Calculated properties

HSE06 predicts that the (110) surface of HfFeRhAl (space group F-43m) (8.6 Å slab) has a magnetic moment per atom of 0.27 μB per atom.